compound  symmetry  system  functional  density of states within about 0.4 eV of the Fermi energy [states/eV per atom]
ScRh6C2S2  Pm  on the lattice of ScRh6C2Se2  DFT (PBEsol)  0.603